DFT results

| Formula | Space group | System | Method | Remark | Result |
|---|---|---|---|---|---|
| Al2GeTe | I-42d | (110) surface, 10.5 Å film | DFT-PBEsol | - | surface energy 0.65 J/m2 |
| MgZn3SSe3 | Cm, No. 8 | neutral magnesium on the zinc site (site 1 of 3), 32-atom simulation cell | optB88-vdW | - | calculated widest gap near the Fermi level 1.730 eV; calculated gap between filled and empty levels 1.730 eV |
| L12 MnPt3 | Pm-3m, No. 221 | - | PBEsol+DMFT | - | largest lasting moment of a d shell in the paramagnet 3.899 μB; largest instantaneous moment of a d shell 4.014 μB |
| In2AlSb3 | Pmmn, No. 59 | - | DFT-PBEsol | - | density of states within about 0.4 eV of the Fermi level 0.347 states/eV per atom |
| NbW3S7Se | Cm, No. 8 | - | DFT (r2SCAN) | - | density of states within about 0.4 eV of the Fermi level 0.266 states/eV per atom |
| LaPd4Se2 | P42/mnm | Ba substituting for La, 1 in 4 | SCAN+rVV10 | - | density of states within about 0.4 eV of the Fermi level 0.493 states/eV per atom |
| Ba3SrMg4 | P4/mmm | neutral Ba-on-Mg antisite (14-fold site), 32-atom cell | LAK | - | density of states within about 0.4 eV of the Fermi level 0.932 states/eV per atom |
| NbVO5 | P21/m | - | DFT-PBEsol | - | mean electron mass 1.71 m_e |
| La2Ni4GeP3 | P4mm, No. 99 | neutral vacancy on the lanthanum sublattice (next to 4 Ge, 4 La, 8 Ni and 6 P), 30-atom simulation cell | hybrid DFT (HSE06) | - | density of states within about 0.4 eV of the Fermi level 0.378 states/eV per atom |
| BaSrZn2Sn2 | P-3m1 | - | hybrid DFT (HSE06) | - | calculated band gap 0.00 eV |
| CuIn3 (110) | P2_1/m, No. 11 | 10.6 Å thick film | hybrid DFT (HSE06) | doubtful: it includes the strain energy of another functional's geometry | surface energy 0.56 J/m2 |
| CoPdHf3Si4 | Cm, No. 8 | - | DFT (r2SCAN) | - | energy of formation -0.72 eV/atom |